DFT results

Within hybrid DFT (HSE06), an atomically thin sheet of BiSbSeTe2 (+4% biaxial strain in its plane) is found to have a calculated VBM–CBM gap of 0.77 eV.
monoclinic MgZn5S3Se3 (Pm, monoclinic) was studied in DFT (PBEsol), where its calculated VBM–CBM gap equals 1.52 eV.